Crystal & Symmetry & Theory & Result & observed \\
\hline
Zr6ZnTe2 & P-62m, #189 & DFT (r2SCAN) & electrons per atom (filled shells, Te 5p) 4.2; band centre from the Fermi level (filled shells, Te 5p) -5.25 eV & - \\
Zr9W4Ni & P63/mmc & DFT (r2SCAN) & states at the Fermi level per eV per atom of its element (Zr 4d) 0.75; states at the Fermi level per eV per atom of its element (W 5d) 0.66; states at the Fermi level per eV per atom of its element (Ni 3d) 0.38 & - \\
Ca5Si2O8(CO3) & P2_1/c, #14 & DFT (r2SCAN) & formation energy -3.10 eV/atom & formation enthalpy = -1410.1 kcal/mol, or -3.2183 eV/atom (spurrite) \\
La8As3Te4S & R-3m & r2SCAN+rVV10 & bulk modulus 66 GPa & - \\
Bi2O2BrCl & P4mm & r2SCAN+rVV10 shifted to the HSE06 gap & onset of direct absorption at 1 per μm 4.07 eV; calculated onset above band gap 0.79 eV; onset of direct absorption at 10 per μm 4.50 eV; direct absorption at 589 nm 0.00 per μm; efficiency of an ideal solar cell 0.5 μm thick by direct absorption 0.0 % & - \\
NaHSeO4 & P21/c & DFT (r2SCAN) & gap slope with pressure 46.0 meV/GPa; calculated gap slope with log volume -1.29 eV; calculated least direct gap slope with log volume -1.36 eV; hydrostatic bulk modulus 28.2 GPa & - \\
LaAgZnAl & F-43m, #216 & DFT (r2SCAN) & formation energy -0.31 eV/atom & - \\
Na3CeSm2S6 & C2/m, #12 & DFT (r2SCAN) & volume 24.1 Å³/atom & - \\